Relaxed structures from a DFT study of Ge on Ga's site at the Ga core of the 30° Shockley partial in GaAs (F-43m)

They can include metastable forms and reference structures, such as a clean host or a free molecule. Learned potentials proposed many of the starting structures, and made any amorphous part.

The defect in the dipole's cell (As288Ga287Ge, charge +1), relaxed in r2SCAN:
576
Lattice="21.4436 -19.6645 0.9696 20.3312 19.6645 -0.8532 0 0 16.0337" pbc="T T T"
As 12.495 9.406 -0.362
Ga 28.722 10.223 -0.288
As 17.195 6.133 -0.186
As 24.148 6.124 -0.155
Ga 19.515 6.942 -0.154
Ga 26.451 6.94 -0.209
As 19.488 9.395 -0.165
As 26.425 9.389 -0.211
Ga 14.829 10.212 -0.235
Ga 21.804 10.207 -0.16
As 14.857 12.675 -0.209
Ga 24.115 13.477 -0.151
Ga 17.26 3.682 -0.12
Ga 24.212 3.673 -0.103
As 21.805 12.662 -0.124
Ga 17.189 13.485 -0.134
As 24.137 15.931 -0.076
Ga 22.026 0.4 0.042
As 17.253 15.943 -0.049
Ga 19.585 16.778 -0.021
As 12.97 -0.458 0.141
Ga 15.215 0.413 0.051
Ga 26.863 -2.859 0.233
Ga 12.988 -2.918 0.287
As 31.629 -3.592 0.389
Ga 10.73 -6.306 0.469
Ga 31.622 -6.081 0.494
As 10.758 -3.897 0.476
As 8.393 -7.009 0.595
Ga 6.101 -2.902 0.719
Ga 33.972 -2.837 0.864
As 6.139 -0.428 0.859
Ga 3.902 0.443 0.966
As 41.222 -0.423 1.099
Ga 38.936 0.418 1.158
As 4.22 2.885 1.204
As 34.165 -0.364 1.31
Ga 6.582 3.686 1.267
As 6.637 6.144 1.369
Ga 34.512 3.744 1.506
As 34.522 6.185 1.535
Ga 8.982 6.927 1.556
Ga 11.329 10.247 1.616
As 11.427 2.808 1.682
As 32.183 3.004 1.683
As 13.689 6.13 1.72
Ga 29.904 6.997 1.668
As 29.892 9.434 1.692
As 9.583 -0.623 1.763
Ga 13.743 3.673 1.796
Ga 27.664 3.69 1.844
As 27.618 6.14 1.788
Ga 16.017 6.945 1.804
As 16.001 9.402 1.783
As 22.96 9.39 1.841
Ga 18.326 10.212 1.836
Ga 25.269 10.203 1.802
As 25.263 12.653 1.834
As 18.432 2.857 1.908
As 25.376 2.857 1.906
Ga 20.743 3.672 1.917
As 20.678 6.124 1.859
Ga 22.989 6.938 1.85
As 18.34 12.669 1.873
Ga 20.66 13.487 1.892
As 23.221 -0.42 2.045
As 30.058 -0.394 1.951
Ga 25.518 0.407 2.003
As 20.71 15.943 1.976
Ga 23.027 16.775 1.957
As 16.279 -0.416 2.112
Ga 11.766 0.395 2.074
Ga 18.576 0.409 2.067
As 18.734 -16.785 2.207
Ga 21.048 -15.953 2.175
As 21.045 -3.686 2.189
Ga 16.41 -2.868 2.216
Ga 23.356 -2.871 2.191
As 21.11 -13.499 2.25
Ga 16.501 -12.671 2.311
Ga 23.431 -12.681 2.261
As 16.501 -10.222 2.334
As 23.454 -10.224 2.289
Ga 18.812 -9.406 2.29
Ga 25.779 -9.411 2.332
As 18.79 -6.954 2.273
As 25.774 -6.951 2.306
Ga 21.103 -6.138 2.256
As 14.118 -3.705 2.306
As 28.061 -3.665 2.285
Ga 30.393 -2.837 2.335
Ga 14.157 -6.158 2.351
Ga 28.101 -6.131 2.377
Ga 9.557 -3.011 2.407
Ge 32.187 0.67 2.408
As 30.45 -10.26 2.483
Ga 11.877 -9.44 2.465
As 11.863 -6.999 2.495
As 32.795 -6.939 2.533
Ga 7.234 -6.202 2.614
As 7.251 -3.758 2.669
Ga 7.494 0.413 2.746
Ga 35.136 -6.157 2.753
As 35.192 -3.692 2.839
Ga 37.552 -2.894 2.934
As 2.831 -0.425 2.975
Ga 0.548 0.422 3.035
As 37.793 -0.438 3.145
Ga 35.529 0.389 3.266
As 7.796 2.826 3.259
As 35.629 2.868 3.467
Ga 10.17 3.585 3.608
As 10.164 6.07 3.593
Ga 33.382 6.993 3.561
As 12.495 9.404 3.648
Ga 31.055 3.857 3.703
As 31.051 6.266 3.676
Ga 12.493 6.928 3.698
Ga 28.735 10.223 3.717
As 14.927 2.853 3.844
As 28.823 2.873 3.841
As 17.189 6.126 3.824
Ga 26.458 6.953 3.799
As 19.489 9.394 3.843
As 26.431 9.401 3.796
Ga 14.826 10.218 3.774
Ga 21.806 10.211 3.849
As 14.847 12.683 3.803
As 21.915 2.854 3.931
Ga 17.252 3.671 3.892
Ga 24.213 3.675 3.906
As 24.156 6.127 3.852
Ga 19.51 6.939 3.856
As 21.816 12.667 3.884
Ga 17.18 13.486 3.88
Ga 24.13 13.487 3.856
As 24.181 15.946 3.929
As 26.63 -0.423 4.049
Ga 22.061 0.404 4.04
Ga 28.902 0.403 3.981
As 17.234 15.944 3.973
Ga 19.564 16.775 3.994
As 19.768 -0.418 4.062
Ga 15.058 0.409 4.086
As 22.185 -16.781 4.173
Ga 17.596 -15.954 4.232
Ga 24.515 -15.952 4.184
As 17.579 -3.69 4.216
As 24.533 -3.691 4.219
Ga 19.88 -2.869 4.184
As 12.733 -0.436 4.197
As 17.643 -13.499 4.299
As 24.585 -13.497 4.268
Ga 19.956 -12.679 4.263
Ga 26.918 -12.686 4.332
As 19.968 -10.224 4.291
Ga 22.285 -9.409 4.289
As 15.329 -6.964 4.339
As 22.269 -6.954 4.27
Ga 17.633 -6.141 4.279
Ga 24.589 -6.145 4.295
Ga 12.941 -2.885 4.299
Ga 26.85 -2.869 4.255
As 13.05 -10.239 4.436
As 26.951 -10.224 4.351
Ga 15.351 -9.411 4.35
As 29.299 -6.935 4.409
As 31.666 -3.596 4.407
Ga 29.285 -9.411 4.459
Ga 10.671 -6.142 4.486
Ga 31.631 -6.085 4.502
As 10.638 -3.663 4.5
As 8.384 -6.994 4.603
Ga 6.17 -2.903 4.721
As 6.415 -0.439 4.817
Ga 34.042 -2.864 4.854
Ga 4.089 0.417 4.938
Ga 32.265 0.656 4.971
As 41.151 -0.425 5.128
Ga 38.868 0.419 5.205
As 4.249 2.873 5.202
As 34.382 -0.44 5.269
Ga 6.598 3.676 5.26
As 6.647 6.137 5.365
Ga 34.524 3.767 5.488
As 34.537 6.202 5.545
As 32.232 2.996 5.632
Ga 8.987 6.927 5.558
Ga 11.329 10.25 5.625
As 11.385 2.785 5.713
As 13.677 6.113 5.733
Ga 29.899 7.006 5.711
As 29.89 9.441 5.712
Ga 13.723 3.649 5.814
Ga 27.655 3.694 5.834
As 27.613 6.144 5.797
Ga 16.008 6.935 5.812
As 15.997 9.395 5.789
As 22.959 9.388 5.849
Ga 18.324 10.207 5.844
Ga 25.267 10.199 5.813
As 25.257 12.647 5.849
As 30.229 -0.363 5.934
As 18.437 2.857 5.914
As 25.368 2.857 5.917
Ga 20.747 3.672 5.925
As 20.68 6.124 5.867
Ga 22.99 6.937 5.856
As 18.342 12.664 5.878
Ga 20.663 13.486 5.896
Ga 18.594 0.408 6.039
Ga 25.483 0.406 6.044
As 20.717 15.943 5.974
Ga 23.033 16.781 5.951
As 16.304 -0.421 6.059
As 23.196 -0.423 6.071
As 18.72 -16.785 6.223
Ga 21.038 -15.952 6.188
As 21.042 -3.686 6.204
Ga 16.412 -2.873 6.209
Ga 23.352 -2.872 6.203
As 21.104 -13.498 6.261
Ga 16.51 -12.66 6.319
Ga 23.425 -12.675 6.271
As 16.506 -10.213 6.347
As 23.452 -10.22 6.297
Ga 18.816 -9.402 6.302
Ga 25.779 -9.408 6.343
As 18.79 -6.951 6.287
As 25.777 -6.948 6.314
Ga 14.162 -6.161 6.345
Ga 21.102 -6.138 6.269
As 14.12 -3.71 6.284
As 28.076 -3.661 6.29
Ga 30.404 -2.805 6.325
Ga 11.626 0.383 6.271
Ga 11.877 -9.443 6.441
As 11.866 -7.003 6.436
Ga 28.106 -6.126 6.386
As 30.451 -10.26 6.489
As 32.791 -6.937 6.548
Ga 7.228 -6.215 6.633
Ga 9.524 -3.009 6.625
As 7.225 -3.775 6.715
Ga 35.131 -6.153 6.775
As 35.177 -3.692 6.88
As 2.869 -0.417 6.914
Ga 7.349 0.433 6.947
Ga 37.528 -2.879 6.957
Ga 0.58 0.422 6.992
As 37.698 -0.417 7.199
As 9.516 -0.616 7.255
Ga 35.41 0.454 7.343
As 7.758 2.853 7.288
As 35.602 2.908 7.483
Ga 10.148 3.602 7.631
As 10.154 6.082 7.605
Ga 33.373 7.001 7.57
Ga 31.075 3.732 7.685
As 31.072 6.182 7.674
Ga 12.488 6.931 7.707
As 12.494 9.405 7.656
Ga 28.722 10.223 7.729
As 28.807 2.889 7.836
As 17.195 6.134 7.832
Ga 26.452 6.941 7.812
As 26.425 9.39 7.806
Ga 14.829 10.213 7.782
As 14.855 12.675 7.81
Ga 28.994 0.449 7.916
As 14.948 2.852 7.851
As 21.91 2.851 7.943
Ga 17.26 3.682 7.897
Ga 24.211 3.673 7.918
As 24.149 6.123 7.863
Ga 19.515 6.942 7.864
As 19.488 9.395 7.852
Ga 21.804 10.208 7.858
As 21.805 12.662 7.894
Ga 17.187 13.487 7.883
Ga 24.114 13.478 7.866
As 24.136 15.932 7.941
As 26.701 -0.411 8.028
As 17.251 15.944 7.97
Ga 19.582 16.778 7.997
As 19.726 -0.416 8.079
Ga 15.216 0.413 8.069
Ga 22.026 0.4 8.059
As 22.194 -16.783 8.173
Ga 17.585 -15.952 8.247
Ga 24.524 -15.955 8.182
As 17.563 -3.685 8.227
As 24.541 -3.685 8.225
Ga 19.867 -2.867 8.193
As 12.97 -0.457 8.158
As 17.641 -13.497 8.31
As 24.588 -13.5 8.268
Ga 19.954 -12.679 8.275
Ga 26.923 -12.696 8.333
As 19.971 -10.224 8.301
Ga 22.287 -9.408 8.299
As 22.273 -6.953 8.278
Ga 17.621 -6.138 8.289
Ga 24.593 -6.14 8.302
Ga 12.989 -2.918 8.304
Ga 26.859 -2.86 8.255
As 13.029 -10.217 8.446
As 26.952 -10.232 8.357
Ga 15.34 -9.408 8.36
As 15.314 -6.958 8.351
As 29.294 -6.939 8.418
As 31.645 -3.59 8.414
Ga 29.284 -9.415 8.467
Ga 10.731 -6.305 8.486
Ga 31.622 -6.075 8.512
As 10.759 -3.897 8.492
As 8.393 -7.009 8.611
Ga 6.1 -2.903 8.737
Ga 34.001 -2.811 8.878
As 6.138 -0.428 8.877
Ga 3.9 0.442 8.984
As 41.218 -0.422 9.114
Ga 38.93 0.415 9.177
As 4.22 2.884 9.221
As 34.163 -0.368 9.296
Ga 6.582 3.686 9.284
As 6.637 6.143 9.386
Ga 34.489 3.756 9.523
As 34.529 6.195 9.552
Ga 8.982 6.927 9.573
Ga 11.328 10.25 9.633
As 11.427 2.808 9.699
As 32.192 2.995 9.689
As 13.689 6.13 9.737
Ga 29.906 6.996 9.688
As 29.893 9.434 9.709
As 9.582 -0.623 9.781
Ga 13.743 3.674 9.813
As 27.62 6.137 9.804
Ga 16.016 6.946 9.821
As 16 9.403 9.801
Ga 25.269 10.203 9.82
As 18.432 2.857 9.925
As 25.379 2.856 9.923
Ga 20.743 3.672 9.935
Ga 27.672 3.683 9.866
As 20.679 6.124 9.877
Ga 22.99 6.938 9.868
As 22.961 9.39 9.858
Ga 18.325 10.214 9.854
As 18.339 12.671 9.891
As 25.263 12.653 9.851
Ga 20.659 13.488 9.909
As 30.045 -0.41 9.963
Ga 25.518 0.404 10.022
As 20.707 15.944 9.994
Ga 23.024 16.775 9.975
As 16.28 -0.415 10.129
As 23.22 -0.421 10.061
Ga 11.766 0.395 10.091
Ga 18.579 0.409 10.085
As 18.73 -16.787 10.225
Ga 21.044 -15.955 10.192
As 21.044 -3.685 10.206
Ga 16.411 -2.868 10.233
Ga 23.355 -2.871 10.207
As 21.108 -13.501 10.268
Ga 16.502 -12.664 10.329
Ga 23.428 -12.684 10.278
As 23.45 -10.228 10.306
Ga 18.814 -9.403 10.307
Ga 25.775 -9.416 10.349
As 18.791 -6.952 10.29
As 25.767 -6.959 10.322
Ga 21.103 -6.138 10.273
As 14.118 -3.704 10.323
As 28.051 -3.682 10.3
Ga 30.368 -2.825 10.335
As 16.504 -10.216 10.351
Ga 14.158 -6.157 10.368
Ga 28.092 -6.139 10.394
Ga 9.557 -3.012 10.424
Ga 32.17 0.654 10.381
As 30.449 -10.26 10.5
Ga 11.877 -9.438 10.483
As 11.863 -6.997 10.511
As 32.793 -6.936 10.552
Ga 7.235 -6.204 10.632
As 7.252 -3.759 10.686
Ga 35.134 -6.153 10.772
Ga 7.493 0.413 10.763
As 35.19 -3.693 10.859
Ga 37.546 -2.89 10.953
As 2.827 -0.424 10.993
Ga 0.542 0.421 11.054
As 37.788 -0.436 11.164
Ga 35.51 0.372 11.259
As 7.796 2.826 11.276
As 35.617 2.859 11.475
Ga 10.17 3.585 11.625
As 10.164 6.071 11.61
Ga 33.379 6.996 11.575
Ga 31.078 3.851 11.698
As 31.052 6.262 11.694
Ga 12.492 6.929 11.715
As 12.494 9.405 11.665
Ga 28.738 10.219 11.736
As 17.189 6.126 11.841
Ga 26.462 6.951 11.814
As 26.432 9.4 11.813
Ga 14.825 10.22 11.793
As 14.845 12.685 11.823
As 14.927 2.853 11.861
As 21.916 2.853 11.948
As 28.839 2.863 11.853
Ga 17.252 3.671 11.909
Ga 24.216 3.672 11.922
As 24.159 6.125 11.869
Ga 19.51 6.939 11.873
As 19.489 9.394 11.859
Ga 21.806 10.211 11.866
As 21.816 12.667 11.9
Ga 17.178 13.489 11.898
Ga 24.13 13.487 11.873
As 24.181 15.946 11.946
Ga 28.907 0.384 11.983
As 17.231 15.946 11.992
Ga 19.561 16.776 12.012
As 19.772 -0.417 12.08
As 26.627 -0.424 12.069
Ga 15.058 0.409 12.103
Ga 22.066 0.404 12.059
As 22.183 -16.782 12.19
Ga 17.58 -15.959 12.247
Ga 24.513 -15.953 12.201
As 17.58 -3.689 12.234
As 24.53 -3.693 12.235
Ga 19.881 -2.868 12.201
As 12.734 -0.437 12.214
As 17.642 -13.502 12.314
As 24.584 -13.498 12.285
Ga 19.953 -12.681 12.28
Ga 26.917 -12.686 12.349
As 19.967 -10.225 12.308
Ga 22.283 -9.41 12.306
As 22.266 -6.956 12.287
Ga 17.634 -6.14 12.296
Ga 24.586 -6.147 12.311
Ga 12.941 -2.885 12.316
Ga 26.844 -2.868 12.266
As 26.95 -10.225 12.367
Ga 15.352 -9.409 12.367
As 15.33 -6.962 12.357
As 29.298 -6.936 12.424
As 31.658 -3.586 12.413
As 13.051 -10.237 12.454
Ga 29.284 -9.411 12.476
Ga 10.672 -6.143 12.504
Ga 31.627 -6.072 12.515
As 10.638 -3.664 12.517
As 8.386 -6.997 12.621
Ga 6.17 -2.903 12.738
As 6.414 -0.439 12.833
Ga 34.036 -2.85 12.868
Ga 32.253 0.648 12.863
Ga 4.088 0.416 12.954
As 41.144 -0.424 13.15
Ga 38.857 0.417 13.223
As 4.249 2.873 13.219
As 34.371 -0.433 13.285
Ga 6.597 3.676 13.277
As 6.647 6.138 13.382
Ga 34.51 3.765 13.492
As 32.232 2.971 13.641
As 34.537 6.2 13.557
Ga 8.987 6.928 13.575
Ga 11.328 10.253 13.641
As 11.385 2.785 13.73
As 13.677 6.113 13.75
Ga 29.904 6.998 13.727
As 29.892 9.435 13.733
Ga 13.723 3.649 13.831
Ga 27.661 3.691 13.832
As 27.615 6.142 13.813
Ga 16.008 6.935 13.829
As 15.997 9.395 13.805
Ga 25.267 10.198 13.829
As 30.244 -0.354 13.949
As 18.438 2.857 13.931
As 25.373 2.856 13.933
Ga 20.747 3.672 13.941
As 20.68 6.123 13.883
Ga 22.991 6.936 13.872
As 22.959 9.388 13.865
Ga 18.324 10.207 13.86
As 25.257 12.647 13.865
As 18.343 12.664 13.894
Ga 20.663 13.486 13.912
As 20.717 15.942 13.99
Ga 23.034 16.781 13.967
As 16.304 -0.422 14.076
As 23.202 -0.422 14.093
Ga 18.595 0.408 14.056
Ga 25.491 0.404 14.062
As 18.715 -16.785 14.237
Ga 21.034 -15.953 14.205
As 21.043 -3.686 14.221
Ga 16.412 -2.873 14.226
Ga 23.353 -2.872 14.22
As 21.102 -13.499 14.278
Ga 16.508 -12.661 14.333
Ga 23.423 -12.676 14.288
As 23.451 -10.221 14.314
Ga 18.815 -9.402 14.318
As 18.79 -6.951 14.304
As 25.775 -6.949 14.33
Ga 21.102 -6.138 14.286
As 14.12 -3.71 14.301
As 28.071 -3.663 14.302
Ga 30.39 -2.788 14.323
Ga 11.626 0.383 14.288
As 16.506 -10.214 14.364
Ga 25.777 -9.409 14.359
Ga 14.162 -6.162 14.362
Ga 28.103 -6.127 14.398
As 30.451 -10.26 14.506
Ga 11.877 -9.444 14.458
As 11.866 -7.004 14.453
As 32.789 -6.933 14.561
Ga 7.228 -6.215 14.649
Ga 9.524 -3.01 14.641
As 7.226 -3.775 14.731
Ga 35.128 -6.148 14.795
As 35.171 -3.682 14.897
As 2.869 -0.417 14.931
Ga 37.525 -2.878 14.977
Ga 0.581 0.423 15.008
Ga 7.35 0.433 14.963
As 37.689 -0.416 15.23
As 9.516 -0.616 15.271
Ga 35.398 0.466 15.328
As 7.758 2.853 15.304
As 35.6 2.912 15.49
Ga 10.148 3.602 15.647
As 10.155 6.082 15.621
Ga 33.375 6.996 15.58
Ga 31.073 3.715 15.661
As 31.077 6.168 15.7
Ga 12.489 6.931 15.723
As 28.802 2.895 15.85
Ga 29.007 0.461 15.897
As 14.948 2.852 15.867
As 21.911 2.851 15.959
As 19.726 -0.416 16.097
As 26.717 -0.41 16.055
As 22.194 -16.782 16.188
Ga 24.524 -15.954 16.199
As 17.562 -3.686 16.244
As 24.545 -3.683 16.243
Ga 19.867 -2.867 16.211
Ga 17.587 -15.952 16.262
As 17.64 -13.498 16.325
As 24.589 -13.499 16.285
Ga 19.953 -12.679 16.291
As 19.971 -10.224 16.317
Ga 22.288 -9.407 16.316
As 22.275 -6.952 16.296
Ga 17.621 -6.139 16.306
Ga 24.595 -6.139 16.318
Ga 26.923 -12.696 16.35
As 26.952 -10.231 16.374
Ga 15.339 -9.411 16.376
As 15.314 -6.96 16.368
As 29.293 -6.938 16.433
As 13.029 -10.221 16.463
Ga 29.284 -9.415 16.484
